PBE predicts that PrNiGe₃ (space group Cmmm) has a cell length a of 4.169 Å, a b-axis length of 21.98 Å and a c-axis lattice parameter of 4.207 Å.

r2SCAN gives Ge₇C (space group Pmn2₁) a ΘD (elastic) of 398.2 K.

PBEsol gives ilmenite-type MnNiO3 (space group R-3) (-1.6% biaxial strain in the (11-20) plane) a perpendicular strain ε⊥ along the (11-20) normal of 1.314 %.

PBE0@PBE gives ZrGeSi₄N₈ (space group Pm) (-2.4% isotropic strain within the (001) plane) a calculated bandgap of 4.40 eV.

PBE predicts that ordered In₁.₅Ga₀.₅O₃ (space group R3) (-2.4% isotropic strain within the (0001) plane) has a cell volume per atom of 12.1 Å³/atom.

rigid-ion Morse (force field) gives ilmenite-type ZnTiO₃ (space group R-3) (-1.2% isotropic strain within the (11-20) plane) a cell volume per atom of 10.2 Å³/atom.

PBE gives CdSeO₄ (space group Cmcm) (+2.25% axial strain along [100] at fixed cross-section) a directionally averaged hole effective mass (harmonic mean) of 1.780 m₀, an energy relative to the unstrained structure of 2.609 meV atom⁻¹ and a uniaxial stress (+ tensile, − compressive) of 2.374 GPa.

PBE gives SnSiO4 (space group Pnc2) (remark: without LO-TO splitting) a highest optical phonon frequency at Γ of 812 cm⁻¹.

PBE gives Mg₂CdZnS₄ (space group I-42m) (+2.4% (001) biaxial strain, out-of-plane dimension fixed) an avg. NN distance rNN of 2.456 Å, a minimum distance from Cd to its nearest neighbors of 2.608 Å and a maximum distance from Cd to its first-shell neighbors of 2.608 Å.

PBEsol predicts that ordered In₀.₅Al₀.₅Sb (space group P3m1) has a ΔHf of -0.07 eV/atom.

PBEsol gives ordered Sc₀.₆₂₅Al₀.₃₇₅N (space group R-3m) (uniaxially strained by -3% along [1-100]) a calculated bandgap of 0.31 eV.

PET-OMat-S (machine-learned potential) predicts that layered perovskite Sr₂MoO₄ (uniaxially strained by -1.2% along [100]) has a cell volume per atom of 14.9 Å³/atom.